With r2SCAN meta-GGA, we obtain for the Sc₂MnNiO₆(111) surface [#14] an E_vac − E_VBM of 6.0 eV. Calculations on V₂TiN [#129] with r2SCAN meta-GGA yield a maximum local moment m_max of 0.98 Bohr magnetons, a saturation magnetization of 0.00 T, an absolute spin polarisation at the Fermi level of 0.00 % and an E(lowest non-FM order) − E(FM) of -38 meV per magnetic atom. With r2SCAN meta-GGA, we obtain for Ti₄O [#47] a formation enthalpy of -1.2 eV/atom. Calculations on the GaMn₂Ge(101̄) surface [#4] with r2SCAN meta-GGA yield a work function Φ of 4.6 eV. Calculations on Ni₂Ti [#227] with DFT (PBEsol) yield a shear modulus G of 99 GPa and a Young's modulus of elasticity of 255 GPa. Calculations on InSiP [#44] (temperature: 300, mass of: P, mass: 74.9) with Boltzmann equation in r²SCAN+rVV10, with P's mass set to 74.9 yield a share of κ_lat due to interband phonon tunnelling at 300 K (r2SCAN, Boltzmann equation, mass substitution on one element) of 0.20 %, a four-phonon contribution to the total scattering rate of heat-carrying phonons at 300 K with one element's mass modified (BTE, r2SCAN) of 11.7 %, a phonon mean free path at 50% cumulative lattice thermal conductivity at 300 K (BTE, r2SCAN, one element's mass changed) of 247.1 nm, a κL along a at 300 K (BTE, r2SCAN, one element's mass modified) of 28.49 W/(m·K), a κl,b (300 K, BTE, r2SCAN, mass substitution on one element) of 20.40 W/(m·K) and a κph ∥ c (300 K, phonon BTE, DFT-r2SCAN, modified mass for one element) of 22.20 W/(m·K). With G0W0@r²SCAN, we obtain for In5Bi2Te [Cm] an inelastic lifetime τ of 2 eV electrons in the G0W0 approximation of 9.9 fs, a hot-electron inelastic mean free path at 2 eV calculated with G0W0 of 8.0 nm, a hot-electron inelastic mean free path at 5 eV calculated with G0W0 of 1.8 nm, a quasihole lifetime at 2 eV from one-shot GW of 10.7 fs and a G0W0 hole inelastic mean free path at 2 eV of 6.4 nm. Calculations on HfNaCsTe₃ [#63] with r2SCAN meta-GGA yield a formation enthalpy of -1.0 eV/atom. With r²SCAN+rVV10, we obtain for the CuSiAsS(112̄0) surface [#160] a surface formation energy of 0.8 J m-2. Calculations on Zr₈O₃N [#10] (temperature: 300) with r2SCAN meta-GGA yield a r2SCAN BTE 4ph share of heat-carrying phonon scattering at T = 300 K of 3.6 %, a phonon mean-free-path at a normalised accumulated thermal conductivity of 0.5 at 300 K (Peierls–Boltzmann equation, r²SCAN) of 55.2 nm and a r2SCAN gain in phonon thermal conductivity at 300 K with all elements monoisotopic of 10.76 %. Calculations on CdMg₄S₅ [#160] with HSE06 hybrid DFT yield a BTE-calculated a-axis lattice thermal conductivity κL at T = 300 K at the HSE06 level of 19.30 W/(m·K), a phononic thermal conductivity κph parallel to the crystallographic b axis at 300 K from the BTE at the HSE06 level of 19.30 W/(m·K), a phonon thermal conductivity along c at 300 K from Boltzmann transport calculations with the HSE06 hybrid functional of 5.44 W/(m·K), a phonon MFP at 50% of cumulative κL at 300 K from the HSE06 Boltzmann transport equation of 42.5 nm, a direction-averaged LTC in the isotopically pure limit at 300 K (phonon BTE at the HSE06 level) of 15.39 W/(m·K) and a Γ_4ph/Γ_total of heat-carrying modes (300 K, BTE, HSE06) of 12.1 %. Calculations on inverse trirutile Cr2WO6 [P42/mnm] with r²SCAN+U yield a formation enthalpy of -2.3 eV/atom.